Computed values

ωB97M-V with measured sublimation enthalpies and rev-vdW-DF2's formation energy of the solid predicts that the reaction Co(acac)2(g) + 2 SiH4(g) → CoSi2(s) + 6/5 CH2CCCCH2(g) + 4 CO(g) + 43/5 H2(g) (acac: acetylacetonate) (remark: this method missed its lab check) has a reaction enthalpy at 298 K of 7.46 eV.

CCSD(T) with measured sublimation enthalpies predicts that the reaction MoF6(g) + 6 SiH(CH3)3(g) → Mo(s) + 6 SiF(CH3)3(g) + 3 H2(g) has a reaction enthalpy at 298 K of -9.77 eV.

CCSD(T) with measured sublimation enthalpies gives the reaction Cu(P(CH3)3)Cp(g) + 23/2 O3(g) → Cu(s) + P(CH3)3(g) + 4 CO2(g) + CO(g) + 23/2 O2(g) + 5/2 H2O(g) a reaction enthalpy at 298 K of -42.73 eV.

ωB97M(2) with measured sublimation enthalpies and rev-vdW-DF2's formation energy of the solid gives the reaction 5 Ti(N(CH3)2)2Cl2(g) + 13 SiH3CH3(g) → Ti5Si3(s) + 10 CH3NCH2(g) + 10 SiH3Cl(g) + 3 H2(g) + 13 CH4(g) (remark: the same calculation in ωB97M-V missed its lab check) a reaction enthalpy at 298 K of 10.72 eV.

ωB97M-V with measured sublimation enthalpies gives the reaction Ir(hfac)(CO)2(g) + O2(g) → Ir(s) + CF3CHO(g) + 3/2 CF2O(g) + 7/2 CO(g) (hfac: hexafluoroacetylacetonate) (remark: this method missed its lab check) a reaction enthalpy at 298 K of -1.99 eV.

CCSD(T) with measured sublimation enthalpies and rev-vdW-DF2's formation energy of the solid predicts that the reaction ScCp3(g) + 5/4 SiH3Cl(g) → ScSi(s) + 3 CpH(g) + 1/4 SiHCl3(g) + 1/2 HCl(g) has a reaction enthalpy at 298 K of 1.97 eV.

ωB97M(2) with measured sublimation enthalpies and rev-vdW-DF2's formation energy of the solid gives the reaction AlH3(N(CH3)3)(g) + 1/2 [NiCl2]2(g) → NiAl(s) + N(CH3)3(g) + 1/2 H2(g) + 2 HCl(g) (remark: the same calculation in ωB97M-V missed its lab check) a reaction enthalpy at 298 K of -1.51 eV.

ωB97M(2) with measured sublimation enthalpies and rev-vdW-DF2's formation energy of the solid gives the reaction Ti(N(CH3)2)2Cl2(g) + 3/2 [AlI3]2(g) + 9/2 H2(g) → TiAl(s) + 2 AlCl(g) + HN(CH3)2(g) + CH3NCH2(g) + 9 HI(g) (remark: the same calculation in ωB97M-V missed its lab check) a reaction enthalpy at 298 K of 14.55 eV.

ωB97M(2) with measured sublimation enthalpies predicts that the reaction 2 WOF4(g) + 3/2 SiH4(g) → W(s) + WO2F2(g) + 3/2 SiF4(g) + 3 H2(g) (remark: the same calculation in ωB97M-V missed its lab check) has a reaction enthalpy at 298 K of -5.00 eV.

ωB97M(2) with measured sublimation enthalpies and rev-vdW-DF2's formation energy of the solid predicts that the reaction 5 Mo(C6H6)2(g) + 3 SiH3CH3(g) → Mo5Si3(s) + 21/2 C6H6(g) + 15/2 H2(g) (remark: the same calculation in ωB97M-V missed its lab check) has a reaction enthalpy at 298 K of -7.70 eV.

ωB97M(2) with measured sublimation enthalpies gives the reaction Rh(hfac)(CO)2(g) + 5/2 H2(g) → Rh(s) + 2 CF3CHO(g) + 2 CO(g) + CH4(g) (hfac: hexafluoroacetylacetonate) (remark: the same calculation in ωB97M-V missed its lab check) a reaction enthalpy at 298 K of 0.40 eV.

ωB97M-V with measured sublimation enthalpies predicts that the reaction Pt(CH3)3Cp(g) + 8 HCOOH(g) → Pt(s) + 16 CO(g) + 15 H2(g) (remark: this method missed its lab check) has a reaction enthalpy at 298 K of 11.18 eV.